Computed values

## isolated slab of 6 cation layers cleaved from bulk rutile TiO2 (P42/mnm) along the (101) plane, 2×1 slab model with a 50 Å² cross section, 3 H2O added to each of its two faces
r2SCAN+rVV10 results
remark: not checked against measurements; these methods wrongly put other TiO2 phases below rutile
energy relative to bulk rutile (P42/mnm) and isolated H2O at 0 K: 13.4 meV per cation

## a free-standing (110) film of 4 cation layers cut from rutile (P42/mnm) GeO2, 2×1 cell, with 1 H2O taken up on each face per 36 Å² cell
LDA on r2SCAN+rVV10 geometries results
remark: not checked against measurements
energy relative to bulk rutile (P42/mnm) and isolated H2O at 0 K: 136.5 meV per cation